* ZrSiO4 (space group I41/amd), (P_Si + Al_Si) complex, charge +1, spin 1/2, about Cs symmetry, nucleus: Zr with 8 O at 2.12 to 2.34 Å, 2.34 Å from the atom with the most spin: r2SCAN on HSE06 geometries (remark: the isotropic part is numerically unsure by about 3 MHz; the isotropic part lacks core polarization; in a test radical the isotropic part was over 25% off the all-electron value) isotropic hyperfine parameter a for zirconium-91 5.66 MHz
* rhombohedral perovskite LaAlO3, (V_O + N_O) complex, most stable geometry for each charge state: DD-r2SCAN (remark: rough, as the host's stress is far from linear; not checked against measurements) lowest diagonal component of the elastic dipole tensor in its principal axes, for charge state +1 and a Fermi level at the valence band edge (positive if it swells the crystal) -3.5 eV, middle eigenvalue of the elastic dipole tensor, charge state +1, E_F at the valence band maximum (positive for lattice expansion) 4.1 eV, largest eigenvalue of the defect force-dipole tensor at charge +1, with the Fermi level at the valence band edge (positive when the defect expands the lattice) 5.4 eV
* amorphous Ga-Zn-O with Ga:Zn = 1:5, O atom (neighbours Ga at 1.89 Å (which has 4 O), Zn at 2.00 Å (4 O), Zn at 2.03 Å (4 O), Zn at 2.11 Å (5 O)), quenched sample no. 3, free of defects: r2SCAN ΔSCF (remark: not checked against measurements; a learned potential made the glass) O 1s core-level shift (CLS) from the mean O binding energy in the pristine film 0.58 eV
* SiF4 adsorbed on Si-terminated PtSi(011) (axes b < a < c) precovered with 10.1 Si per nm², lateral cell area: 1.58 nm²: rev-vdW-DF2 (remark: this method missed its lab check on clean surfaces) surface binding energy of the adsorbate, E_b (negative if bound) -0.24 eV, coverage-induced change in adsorption energy from the clean surface (positive if weaker) -0.02 eV
* surface-fluorinated α-Al2O3(0001), 10.2 F nm⁻², reaction Al* + 3 F* + 2 CF3COOH(g) → Al vacancy + AlF(CF3COO)2(g) + 2 HF(g) at a top Al atom (originally bonded to 3 F and 3 O), rebuilt surface, 1.37 nm² simulation cell: HSE06-D3(BJ)//r2SCAN+rVV10 (remark: r2SCAN+rVV10 missed its lab check on which materials etch; the surface has many rebuilt forms, and lower ones may exist) energy change of the overall reaction per etched atom 4.49 eV
* a-InGaZnO (In:Ga:Zn = 1:2:1), Ga atom (with a share of the trapped electrons; neighbours O at 1.86, 1.88 and 1.91 Å; nearest metal In at 2.76 Å; 1.31 Å from the defect) at an O vacancy with one H 3.9 Å away (charge -1; as H on metal; the missing O was bonded to 2 Ga and 1 Zn; the metals nearest to the vacant site are Ga at 1.3 Å, Ga at 2.1 Å, In at 2.1 Å, Ga at 3.3 Å and Ga at 3.4 Å): HSE06 ΔSCF on r2SCAN geometries (remark: not checked against measurements; a learned potential made the glass; metals trap two of the electrons, and in HSE06 such forms are almost never as stable as charge +1; without the cell's charged background, about 0.2 eV higher per unit of positive charge) Ga 2p core-level shift (CLS) from the mean Ga binding energy in the pristine film -0.53 eV
* SiO2/4H-SiC(1-100) stack, C atom (bonded to 4 Si at 1.89 to 1.99 Å; 3.0 Å from the defect's centre; 1.9 Å into the 4H-SiC from the interface) at a C vacancy (charge 0; 3.7 Å into the 4H-SiC from the interface) in a stack: HSE06 ΔSCF (remark: atoms' shifts narrowly missed their lab check; one small model of the interface) C 1s XPS chemical shift from the mean binding energy in the defect-free 4H-SiC interior 0.33 eV
* the aqueous oxidation of the Ge-Si bond of GeH3-SiH3 (a cluster model of SiGe) by ClO⁻, 3 further explicit waters, etchant at 1 mol/L, one-step oxidation: ωB97M-V/SMD//B3LYP-D4 (remark: this method missed its lab check; only the oxidant's O transfer was searched, and its Cl transfer may be much faster; ωB97M-V's barriers for Ge and SiGe are far above those from measured etch rates) gas-phase ΔE_el part of the activation Gibbs energy at 25 °C -49.0 kJ mol⁻¹, solvation part of ΔG_act (continuum model, T = 25 °C) 47.3 kJ mol⁻¹, ΔZPVE term in ΔG‡ (25 °C) 9.6 kJ mol⁻¹, finite-temperature enthalpy correction to the Gibbs free energy barrier (without ZPVE) at 25 °C -2.2 kJ mol⁻¹, activation entropy term −TΔS‡ at 25 °C 56.1 kJ mol⁻¹
* an intermediate of the gas-phase ligand exchange CuCl + Ga(CH3)3 → Cu(CH3) + Ga(CH3)2Cl, singlet, with both the old and the new bonds: ωB97X-D3(BJ) Cu-Cl bond length (bond that breaks during the reaction) 2.19 Å, Mayer bond order (MBO) of the Cu–Cl bond cleaved during the reaction 0.67, Ga-C bond length (bond that breaks during the reaction) 2.41 Å, Mayer bond order (MBO) of the Ga–C bond cleaved during the reaction 0.34, Cu-C bond distance (bond that forms during the reaction) 1.98 Å, MBO of the Cu–C bond that forms in the reaction 0.76
* amorphous Ga-Zn-O with Ga:Zn = 1:1, Zn atom (bonded to 3 O at 1.86 to 1.99 Å), quenched sample no. 5, free of defects: r2SCAN meta-GGA (remark: such values missed their lab check; a learned potential made the glass) electric quadrupole interaction constant C_Q(⁶⁷Zn) 40.6 MHz, quadrupolar asymmetry 0.84
* amorphous Ta2O5 with a surface OH density of 4.7 nm⁻², N atom (in C9H24N3Zr; bonded to 2 C and Zr; N-C 1.45 to 1.46 Å, N-Zr 2.07 Å) of the adsorbed product of the step O-H* + Zr(NEtMe)4 → O-Zr(NEtMe)3* + HNEtMe, areal coverage of 0.79 per square nanometer: r2SCAN+rVV10 (remark: one small patch, and a learned potential made the glass; the surface is metastable, as it has a lower form; the product may have lower forms) z − z(top heavy atom of the adsorbate-free surface) 1.7 Å
* Si-N bond breaking by H2O (aqueous, Si3N4 cluster model Si(OH)3-NHSiH3), 1 further explicit water, in pure water, associative path: DLPNO-CCSD(T)/CBS//B3LYP-D4 plus ωB97M-V/SMD solvation (remark: this method missed its lab check) complexation free energy at 25 °C (reactant complex minus separated reactants) 15.2 kJ mol⁻¹, relative Gibbs free energy of TS1 (Si-O bond forming and 2 H transfers, 25 °C, separated reactants set to zero) 109.0 kJ mol⁻¹, Gibbs free energy of the intermediate (adduct) relative to the separated reactants at 25 °C 29.3 kJ mol⁻¹, G_rel of the product complex (25 °C, reference: infinitely separated reactants) -12.5 kJ mol⁻¹
* Hf0.5Zr0.5O2/SiO2 on Si(001), Si atom (bonded to 4 O at 1.59 to 1.62 Å; 3.5 Å from the defect's centre; 1.7 Å into the amorphous SiO2 from the SiO2/Hf0.5Zr0.5O2 interface nearest the channel's lower face) at an O vacancy (charge +2; 0.9 Å into the amorphous Hf0.5Zr0.5O2 from the SiO2/Hf0.5Zr0.5O2 interface nearest the channel's lower face) in a stack: HSE06 ΔSCF (remark: atoms' shifts narrowly missed their lab check; one small model of the interface; includes a wider rearrangement of the stack; atoms move off their sites; the frozen core made Si's shifts 12% too large in test molecules; includes this model's interface dipole) silicon 2p core-electron binding energy relative to its average inside the Si with the defect absent 3.69 eV
* hydroxylated monoclinic HfO2(-111), with 2.3 terminal OH, 2.3 bridging OH and 2.3 H2O per nm², C atom (bonded to 3 H and C; C-C 1.48 Å) of intact adsorbed acetylacetone (enol), coverage 0.76 per nm²: r2SCAN+rVV10 (remark: at best metastable, as a reacted form is lower) bond length d(C-H) 1.09 Å, z − z(top heavy atom of the adsorbate-free surface) 3.6 Å
* reaction AlH(Me-amd)* → Al(Me-amd)* + H* on Al-terminated NiAl(100), Me-amd: N,N'-dimethylacetamidinate: optB88-vdW//rev-vdW-DF2 (remark: the same calculation in rev-vdW-DF2 missed its lab check) activation energy from the adsorbed reactant 0.85 eV
* gaseous NbCl5(NMe3), name: pentachloro(trimethylamine)niobium: ωB97X-D3(BJ) Hirshfeld charge on Nb 0.72 e, minimum Hirshfeld charge on a single Cl atom -0.19 e, maximum Hirshfeld atomic charge q_max(Cl) -0.13 e, Hirshfeld charge on the NMe3 ligand 0.16 e
* uncovered (111) face of aluminum, band of the antisymmetric deformation of CH3 bonded to Al (mixed with the antisymmetric deformation of CH3 bonded to Si; 2 modes per cell) at the reacting site after the step SiMe3* → SiMe2* + Me* (earlier: SiMe3(NMe2) dissociates at its bond to NMe2), A_cell = 1.1 nm²: rev-vdW-DF2 (remark: such values missed their lab check in r2SCAN+rVV10; the product may have lower forms) harmonic band position averaged over modes with intensities as weights 1390 1/cm
* α-cristobalite SiO2(101) surface with 4.9 single silanol groups per nm², band of the C-H stretch of CH bonded to two C and O (2 modes per cell) at the reacting site after the step O-SiMe3* + [AlMe2(OiPr)]2 → O-Al2Me3(OiPr)2* + SiMe4 (earlier: SiMe3(NMe2) binds at O-H and loses NMe2 as HNMe2), A_cell = 1.6 nm²: DFT (PBEsol) (remark: not checked against measurements; the product may have lower forms) IR intensity per cell with the field normal to the surface 7.3 km/mol
* substitutional F on the O site in amorphous In-Zn-O (In:Zn = 5:1), +1 charge state, F as fluoride coordinated to three In atoms at 2.20, 2.34 and 2.35 Å: r2SCAN meta-GGA (remark: a learned potential made the glass) highest harmonic vibrational frequency of the defect atoms (host fixed) 342 1/cm, Bader effective charge of that F -0.81 e
* a-InGaZnO (In:Ga:Zn = 1:3:2), Ga atom (bonded to 4 O; 2.43 Å from the defect) at an O vacancy with one H 3.8 Å away (charge -1; as H on metal; the missing O was bonded to 3 Ga; the metals nearest to the vacant site are Ga at 1.4 Å, In at 2.1 Å, Zn at 2.4 Å, Ga at 3.3 Å and Ga at 3.4 Å): LAK on r2SCAN geometries (remark: such values missed their lab check; a learned potential made the glass; metals trap two of the electrons, and in HSE06 such forms are almost never as stable as charge +1; the sign means little, as η is near 1) C_Q(⁷¹Ga) 21.0 MHz
* (CH3)3CNH2* → CH3C(CH2)(CH3)NH2* + H* on Rh(111) precovered with 7.9 CO/nm², lateral cell area: 1.01 nm²: r2SCAN+rVV10//rev-vdW-DF2 (remark: the same calculation in rev-vdW-DF2 missed its lab check on clean surfaces' barriers; the slab's lower magnetic state isn't used) activation energy from the adsorbed reactant 0.68 eV, E_TS(covered) − E_TS(clean), both relative to the gas phase -0.43 eV
* cobalt at the Σ7 (321)[-111] symmetric tilt grain boundary in fcc iridium, solute swapped for an Ir atom 0.5 Å from the plane of the boundary, one per 0.83 nm² of boundary area: r2SCAN meta-GGA (remark: this method missed its lab check) impurity segregation energy with respect to the substitutional position in bulk Ir (negative = attractive) 0.01 eV
* 4H-SiC, (V_C + O_C) complex, first defect on the hexagonal (h) and second on the cubic (k) C site, net magnetic moment 1 μB when the charge is +1 and 0 μB when it is 0: DD-r2SCAN (remark: such values missed their lab check) luminescence band width at 0 K for capture of an electron by the defect with charge +1 0.42 eV, emission FWHM at 0 K for hole capture in charge state 0 0.39 eV
* an extra O atom in amorphous Pd80Si20, mean over cells, most stable site half filled in equilibrium with ideal triplet O2 gas: PBEsol on rescaled r2SCAN geometries (remark: not checked against measurements; a learned potential made the glass) decimal logarithm of the gas-phase pressure in bar at 25 °C -13.4, decimal logarithm of the gas-phase pressure in bar at 100 °C -8.9, decimal logarithm of the gas-phase pressure in bar at 400 °C -1.1